[SevenNet-l3i5 (machine-learned potential)] tetragonal Zn4S2TeSe (P-4m2, tetragonal), m/n superlattice, m = 1, n = 1: E_form = -0.7 eV atom⁻¹
[PBEsol+D3] tetragonal La2AlGaO6 (P4/mmm, tetragonal), m/n superlattice, m = 1, n = 1: calculated bandgap energy = 3.4 eV
[HSE06] rhombohedral MnFeC2O6 (R-3, rhombohedral), m/n superlattice, m = 1, n = 1 (remark: not the ground state): magnetic moment per atom = 0.9 μB per atom
[HSE06] boron phosphide, nanosheet: calculated bandgap energy = 1.3 eV
[PBE+D3] ordered In0.5Ga0.5Se, nanosheet, bilayer, 180° twist, Se on top of Se (remark: doubtful): electron affinity (EA) = 4.7 eV
[PBE] ZrNiGe half-Heusler (remark: doubtful: it includes the strain energy of another functional's geometry): E_form = -0.7 eV atom⁻¹
[PBEsol] Cs2SnPbCl6 (P4/mmm), 2 + 2 superlattice: CBM effective mass = 0.20 m_e
[PBEsol] CoPtNi (Imm2): electron spin polarization in an energy window around EF = -53.10 %, largest atomic spin magnetic moment = 1.826 μB
[r²SCAN+D3(BJ)] gallium selenide, nanosheet: ionization potential (IP) = 6.1 eV
[PBE] trigonal AgPt (P3m1, trigonal), m/n superlattice, m = 4, n = 4: crystal density = 15.23 g/cc, mean distance to the closest neighbouring atom = 2.825 Å, cell parameter a = 2.828 Å, unit-cell edge length c = 19.08 Å, average nearest-neighbor distance around Ag (CN = 12) = 2.882 Å, average nearest-neighbor distance around Pt (CN = 12) = 2.836 Å
[HSE06] BiSbSeTe2, nanosheet (remark: doubtful): ionization potential (IP) = 5.4 eV
[TPSS] monoclinic Co2Sb2PS (Pm, monoclinic): calculated bandgap energy = 0.0 eV
[MACE-MPA-0 (machine-learned potential)] orthorhombic ordered Ta0.5Nb0.5N (Pmm2, orthorhombic): E_form = -1.1 eV atom⁻¹
[MACE-MPA-0 (machine-learned potential)] rhombohedral HgZnSeS (R3m, rhombohedral), m/n superlattice, m = 1, n = 1: E_form = -0.4 eV atom⁻¹
[PET-MAD-S 1.6 (machine-learned potential)] orthorhombic CdTiCSe (Pmm2, orthorhombic): E_form = -0.2 eV atom⁻¹
[r2SCAN] orthorhombic TiNbSiGe (Pmm2, orthorhombic): electronic DOS in a window of about ±0.4 eV centered on the Fermi energy = 0.540 states/eV per atom